S-doped Cu Σ17(410) grain boundary (interstitial site 1) by r2SCAN (on a learned potential's structure) -> specific resistance 0.703 fΩ m²